Computed values

At the PBEsol level, N substituting for O in ferroelectric LiTaO3 [R3c] (8.33% N) shows a net spin moment of the cell of 0.999 μB and a largest spin moment on one atom of 0.497 μB. At the PBEsol level, a neutral N monovacancy (site 2 of 2) in β-Ge3N4 (28-atom cell) shows a calculated widest gap near the Fermi level of 0.440 eV and a calculated gap between filled and empty levels of 0.000 eV. According to r2SCAN, the (100) surface of Ni2Cu5 [C2/m] (4.1 Å film) has a surface energy of 1.97 J/m². According to LDA, Bi on the Se site in a sheet of Al2TeSe (1 in 12) has a net spin moment of the cell of 1 μB and a largest spin moment on one atom of 0.263 μB.